Simulation summary

At the DFT (PBE) level, the neutral Ge vacancy in GeSi₂C₂Sn (space group P3m1, no. 156) (24-atom cell, from the pure elements) shows a defect formation enthalpy ΔHf of 0.35 eV. At the DFT (PBE) level, a (001) thin film of TiAl₂ intermetallic (about 12 Å thick, with Si for the outermost Al) shows an E_vac − EF of 3.87 eV.